DFT results

DD-r2SCAN run on InGaZnO4 [#10], Hf–F defect pair (Hf_In–F_i), with an ordered cation distribution, In sublattice site surrounded by 6 O at 2.19 Å on average, net spin moment 1 μB when the charge is +1 and 0 μB when it is 0, in a metastable geometry when it is 0 (remark: such barriers missed their lab check, and real ones can be far lower) finished: classical electron-capture energy barrier from the crossing of the configuration-coordinate curves, initial charge +1 = 0.02 eV, Marcus activation energy for electron capture by the defect in charge state +1 = 0.03 eV, Marcus barrier height for hole trapping at the defect with charge 0 = 0.01 eV
r2SCAN+rVV10 on rev-vdW-DF2 geometries run on clean α-Al2O3(1-102) surface, ordered monolayer of the carboxylic acid C13H26O2 (R-COOH → RCOO* + H*, R = dodecyl, H* on a surface anion) (remark: not checked against measurements; a small difference, which magnifies errors) finished: reaction energy ΔE_r per molecule inserted into the monolayer (from 2.74 to 4.11 molecules/nm², negative if downhill) = -4.5 eV
rev-vdW-DF2//r2SCAN+rVV10 run on InF3(01-12), ligand transfer F* + AlCl3 → Cl* + AlFCl2, which hands Cl to a top In atom (originally bonded to 6 F), cell area 1.17 nm² (remark: not checked against measurements) finished: E_ads before reaction (negative = bound) = -2.22 eV, energy of the separated products relative to the separated reactants = -0.59 eV, reaction energy with products still adsorbed, relative to the separated reactants = -1.75 eV, product desorption energy = 1.15 eV
HSE06 on r2SCAN geometries run on Ga-Zn-O in the amorphous phase (Ga:Zn at. ratio 1:5), O atom (bonded to 4 Zn at 1.92 to 2.03 Å), defect-free, melt-quenched sample 7 (remark: such values missed their lab check; a learned potential made the glass) finished: C_Q(¹⁷O) = -2.26 MHz
r²SCAN run on Al7BN8 [#8], As interstitial (As_i), ordered alloy finished: net atomic charge of As from Bader analysis, defect charge state -3 = -1.57 e
HSE06 ΔSCF on r2SCAN+rVV10 geometries run on surface-hydroxylated m-HfO2(001) (7.6 OH_br/nm²), surface Hf atom (bonded to 6 O, and to O of the adsorbate; 1.1 Å below the adsorbate-free surface's top heavy atom) beside reacted HCOOH (split into CHO2 (on Hf) and H (on O)), areal coverage of 0.95 per square nanometer (remark: its lab check passed, but had no case like this; its calibration, in a metal, may not carry over; other products may be lower; less sure for a transition metal in a compound) finished: Hf 4f7/2 binding energy (referenced to the vacuum level of the adsorbate-free surface, calibrated to one measured line) = 21.83 eV
rev-vdW-DF2 run on Ir(EtCp)(CO)2 adsorbed on Ir(111) precovered with 7.4 O per nm², A = 1.61 nm² (remark: this method missed its lab check on clean surfaces) finished: binding energy to the surface (negative if bound) = -2.02 eV
r²SCAN run on TiTaN2 [I41/amd], Fe migration by the interstitial mechanism, an ordered alloy finished: Bader charge of Fe in the lowest-energy configuration = 0.19 e, magnetic moment of the iron atom in the minimum-energy configuration = 0 μB, relaxation volume in the lowest-energy state = 16.2 Å³, shortest Fe-N distance in the lowest-energy state = 1.86 angstrom, shortest Fe-Ti distance in the lowest-energy state = 1.94 angstrom